DFT results

Crystal; Case; Functional; Remark; Shortest O–Ga bond [Å]; Largest bonded O–Ga distance [Å]; Interatomic distance of the O-B bond (substrate to adsorbate) [Å]
bare (010) β-Ga2O3; "surface O atom (bonded to 2 Ga, and to B of the adsorbate; level with the adsorbate-free surface's top heavy atom) beside reacted BCl3 (split into BCl2 (on Ga and O) and Cl (on Ga)), at a coverage of 0.73/nm²"; r2SCAN+rVV10; "the surface is metastable, as it has a lower form; other products may be lower"; 1.94; 1.98; 1.44